Simulation summary

* PbHgSeTe (Pmm2, no. 25): PET-OMat-S (machine-learned potential) lowest optical phonon at the zone centre (negative if imaginary) 20.86 cm⁻¹